Calculated properties

- hfac* + NH$_3$* → Hhfac* + NH$_2$* on Ir(100), Hhfac: hexafluoroacetylacetone (enol), hfac: hexafluoroacetylacetonate: rev-vdW-DF2 N-H distance in the transition state (breaking bond) 2.31 Å, O-H distance in the transition state (forming bond) 0.99 Å, magnitude of the transition state's imaginary frequency (rigid slab) 214 cm-1, net Bader charge on the adsorbate in the transition state -0.92 e, zero-point correction to the forward barrier -0.05 eV